DFT results

| formula | symmetry | case | theory | mean density of states in a window of roughly ±0.2 eV centred on EF [states/eV per atom] |
|---|---|---|---|---|
| Ga3BN3Sb | Cm, No. 8 | at a pressure of 9 GPa | HSE06 | 0.170 |